First-principles data

HSE06 hybrid DFT run on Li2InIO6 (R3, No. 146) finished: theoretical least direct gap = 3.62 eV, theoretical band gap with spin-orbit coupling = 3.47 eV, theoretical least direct gap with spin-orbit coupling = 3.62 eV
r2SCAN meta-GGA run on K2Ni3S4 (Fmmm) finished: nearest neighbours (Ni–S) = 2.19 Å, nearest neighbours (K–S) = 3.34 Å
r2SCAN meta-GGA run on intermetallic VAl12 (Im-3, No. 204) finished: electrons per atom (filled shells, V 3d) = 4.2, band centre from the Fermi level (filled shells, V 3d) = -1.60 eV, electrons per atom (filled shells, Al 3p) = 2.1, band centre from the Fermi level (filled shells, Al 3p) = -3.95 eV
r2SCAN meta-GGA run on ordered Rh2As0.5P0.5 (P4/mmm, No. 123) finished: field gradient Vzz (P) = -0.36 ×10²¹ V/m², field gradient's asymmetry (P) = 0.00
r2SCAN meta-GGA run on Ag4Ga2Al (P-1) finished: absorption of a small sphere in water (400 to 700 nm) = 11 μm²/μm³, absorption of a small sphere in water (700 to 1350 nm) = 2.5 μm²/μm³
r2SCAN meta-GGA run on protactinium ruthenium phosphide (Pa2Ru6P) (Fm-3m, No. 225) finished: interband ε2 (0.5 eV) = 73, interband ε2 (0.75 eV) = 42, interband ε2 (1 eV) = 34, interband ε2 (1.25 eV) = 26, interband ε2 (1.5 eV) = 23, interband ε2 (2 eV) = 22
r²SCAN+U run on lithium bismuth nickel oxide (Li4BiNiO6) (C2, No. 5) finished: largest spin moment within a sphere = 0.98 μB
HSE06 hybrid DFT run on YbSiCl (P-3m1, No. 164) finished: theoretical band gap with spin-orbit coupling = 0.00 eV